r²SCAN with semicore states run on a-InGaZnO₄ model prepared by cooling at 270 K/ps, O atom (bonded to 1 Ga and 2 Zn at 1.80 to 1.93 Å), undefected host, quenched structure no. 7 (remark: such values missed their lab check; a learned potential made the glass) finished: C_Q(¹⁷O) = 5.57 MHz